Calculated properties

rev-vdW-DF2 predicts that an ordered monolayer of the phosphonic acid C12H27O3P (R-PO(OH)2 → RPO3H* + H*, R = dodecyl, H* on a surface anion) on bare monoclinic HfO2(001) (remark: this kind of calculation missed its lab check; at one density or more, includes a rearrangement of the surface; at one density or more, protons moved, so the layer isn't quite the equation's product) has a surface coverage giving the lowest energy per molecule, out of 2.53 and 3.79 of 2.53 molecules/nm².